* bare W(110) surface, Zr atom (bonded to 3 N, H and 2 C, and to W of the surface) of intact adsorbed ZrCp(NMe2)3, surface coverage 0.88 nm⁻²: r2SCAN ΔSCF on r2SCAN+rVV10 geometries (remark: its lab check passed, but had no case like this; partly dissociated, with a bond stretched by over 18%; its calibration, in a metal, may not carry over; less sure for a transition metal in a compound) core-level Zr 3d5/2 binding energy (from the Fermi level, calibrated to one measured line) 180.05 eV
* the gas-phase dissociation RuH(hfac)(CO)2 → Ru(hfac)(CO)2 + H, hfac: hexafluoroacetylacetonato: ωB97M-V//ωB97X-D3(BJ) (remark: not checked against measurements) bond dissociation energy at 0 K 2.79 eV
* non-crystalline In–Ga–Zn oxide with [In]:[Ga]:[Zn] = 5:1:6, Zn atom (neighbours O at 1.94, 1.99 and 2.02 Å; H at 1.58 Å; nearest metal In at 2.95 Å; 1.58 Å from the defect) at an O vacancy holding one H (charge 0; as H on metal; the missing O was bonded to 2 In and 2 Zn; nearest metals In at 1.7 Å, In at 2.1 Å, Zn at 2.5 Å, Zn at 2.7 Å and Zn at 2.9 Å): LAK on r2SCAN geometries (remark: not checked against measurements; a learned potential made the glass; it may ionize in a larger cell; the isotropic part lacks core polarization; this form is never the stable one in HSE06) isotropic ⁶⁷Zn hyperfine coupling 66.4 MHz, principal ⁶⁷Zn hyperfine value (smallest in size) 63.6 MHz, principal ⁶⁷Zn hyperfine value (middle in size) 63.7 MHz, principal ⁶⁷Zn hyperfine value (largest in size) 72.0 MHz
* (0001) LaF₃, ligand transfer F* + BBr3 → Br* + BFBr2, which hands Br to a top La atom (originally bonded to 9 F), A = 1.33 nm² per surface cell: ωB97M-V//r2SCAN+rVV10 (remark: r2SCAN+rVV10 missed its lab check on barriers; a lower path may exist; a more strongly bound state lies off this path) overall barrier (largest rise from any state to a later one, desorption included) 1.31 eV
* a Ge dangling bond (backed by two Si and one Ge) near the interface of SiO2 on relaxed Si0.5Ge0.5(001), 0.5 Å into the Si0.5Ge0.5 from interface 2, total charge 0, reaction: Ge• + H2O → Ge-OH + H: r2SCAN (remark: one path at one site in one model; the released atom ends up bonded, not free; not checked against measurements) forward barrier 1.18 eV, reverse barrier 0.86 eV, reaction energy (final less initial state) 0.32 eV
* N substituting for O, with F added, near the a-Al₂O₃/a-InGaZnO₄ interface, 0.2 Å into the a-InGaZnO₄ from interface 1: HSE06 (remark: one site in one model; its depth differs with its charge; not checked against measurements) binding energy (positive if bound) relative to interstitial F 6.3 Å into the amorphous InGaZnO4 (Fermi level at the CBM of amorphous InGaZnO4) 0.51 eV
* reaction Ni(CH2CHCH2)(Cp)* → Ni(cyclo[CCHCHCHCH])(CH2CHCH2)* + H* on Ni/Si-terminated NiSi(111) precovered with 1.9 (Cp) per nm², lateral cell area: 1.54 nm²: optB88-vdW//rev-vdW-DF2 (remark: the same calculation in rev-vdW-DF2 missed its lab check on clean surfaces' barriers; the clean surface's cell may differ in width; it binds differently on the clean surface) energy of the transition state less that on the clean surface, both relative to the gas 0.04 eV
* SiO₂(101) (α-cristobalite, 4.9 single silanols/nm²), band of the O-H stretch of weakly hydrogen-bonded OH bonded to Si (the lower in wavenumber of 2 such; 2 modes per cell) at the reacting site before the step O-H* + SiMe3(NMe2) → O-SiMe3* + HNMe2, A_cell = 1.6 nm²: PBEsol (remark: not checked against measurements; rough, from few k-points) infrared intensity (per cell, summed over both in-plane directions) 1100 km/mol
* β-Ga2O3 (C2/m), Mg on Ga's site next to N on O's site, charge +3, spin 1/2, on the O site with 3 Ga at a mean 1.91 Å and the Ga site with 6 O at a mean 2.00 Å, about C1 symmetry, nucleus: Ga with 4 O at 1.79 to 2.03 Å, 2.76 Å from the atom with the most spin: HSE06 (remark: the isotropic part lacks core polarization) principal ⁶⁹Ga hyperfine value (smallest in size) 36.8 MHz, principal ⁶⁹Ga hyperfine value (middle in size) 37.3 MHz, principal ⁶⁹Ga hyperfine value (largest in size) 53.7 MHz
* reaction Ti(N(CH3)2)3Cp(g) + 4 SiH2I2(g) → TiSi2(s) + CpH(g) + 2 SiI4(g) + 3 CH3NCH2(g) + 5 H2(g): RPBE//rev-vdW-DF2 (remark: this method missed its lab check, putting depositions too far uphill) electronic reaction energy 3.33 eV, reaction free energy with each gas at 1 bar (200 °C) -0.79 eV, reaction free energy with each gas at 1 bar (300 °C) -1.53 eV, reaction free energy with each gas at 1 bar (400 °C) -2.26 eV
* gaseous InOCl, name: chlorooxoindium: G0W0@ωB97X-D3(BJ)//ωB97X-D3(BJ) (remark: not checked against measurements) binding energy of occupied level 2 (counted from the highest, with levels of like energy grouped) 11.5 eV, binding energy of occupied level 3 (counted from the highest, with levels of like energy grouped) 12.9 eV, binding energy of occupied level 4 (counted from the highest, with levels of like energy grouped) 14.8 eV, binding energy of occupied level 5 (counted from the highest, with levels of like energy grouped) 23.7 eV, binding energy of occupied level 6 (counted from the highest, with levels of like energy grouped) 25.8 eV, binding energy of occupied level 7 (counted from the highest, with levels of like energy grouped) 26.2 eV
* non-crystalline In–Ga–Zn oxide with [In]:[Ga]:[Zn] = 3:2:1, Ga atom (bonded to 5 O; 3.94 Å from the defect) at interstitial H (charge -1; as H on metal; nearest metals In at 1.8 Å, In at 1.9 Å, In at 2.7 Å, In at 3.0 Å and Zn at 3.2 Å): r2SCAN (remark: not checked against measurements; a learned potential made the glass; usually not the lowest form at this charge; without the cell's charged background, about 0.2 eV higher per unit of positive charge; with the core hole its sign may differ) initial-state Ga 1s binding-energy shift (relative to its element's mean in the defect-free film) -0.21 eV, initial-state Ga 1s binding-energy shift (relative to the same atom without the defect) -0.19 eV
* SiO2 on the polar faces of 4H-SiC, C atom (bonded to 1 N at 1.58 Å and 3 Si at 1.90 to 2.04 Å; bonded to the added N; 1.3 Å into the 4H-SiC from the interface at the Si face (0001) of 4H-SiC) at a Si dangling bond (backed by three C) with N in place of the Si (charge 0; 1.1 Å into the 4H-SiC from the interface at the Si face (0001) of 4H-SiC) in a stack: HSE06 ΔSCF (remark: atoms' shifts narrowly missed their lab check; one small model of the interface) core-level C 1s binding-energy shift (relative to the same atom without the defect) 1.42 eV
* gaseous Cu(acac)(N2), name: (acetylacetonato)(dinitrogen)copper: binary-encounter-Bethe (BEB) theory on G0W0 levels//ωB97X-D3(BJ) (remark: not checked against measurements) total electron-impact ionization cross section at 10 eV 0.461 Å², total electron-impact ionization cross section at 12 eV 1.28 Å², total electron-impact ionization cross section at 15 eV 3.03 Å², total electron-impact ionization cross section at 20 eV 7.25 Å², total electron-impact ionization cross section at 30 eV 14.0 Å², total electron-impact ionization cross section at 50 eV 20.4 Å²
* rutile SnO2 (P42/mnm), Fe on Sn's site, in its lowest form at each charge: DD-r2SCAN (remark: not checked against measurements) relaxation volume (charge -1, Fermi level at the valence band top) -1.9 Å³, relaxation volume (charge -1, Fermi level at the conduction band bottom) -10.5 Å³
* hexagonal ZnO (P63mc) in which As substitutes for 1.39% of the Zn (dopant concentration 5.9×10²⁰ cm⁻³), periodic neutral doping, host r2SCAN lattice, single mirror plane at the site, without spin-orbit coupling: LAK on r2SCAN geometries (remark: the same calculation in HSE06 missed its lab check; another form is close in energy, and other methods may prefer it) Fermi level above the valence band edge 2.333 eV, rise of the absorption edge 0.959 eV, optical effective mass of the electrons 0.423 m_e, unscreened plasma energy 1.39 eV